Simulation summary

N vacancy near the interface, SiO2 on Si3N4, 6.2 Å into the amorphous Si3N4 from interface 2, at a site bonded to 3 Si; HSE06 (remark: one site in one model; shallow levels aren't counted; a nearby site is lower; a lower state of another sort isn't counted; includes a wider rearrangement of the stack); stable charge state at the VBM of amorphous Si3N4: 3 e; stable charge state with the Fermi level at the conduction band minimum of a-Si3N4: -3 e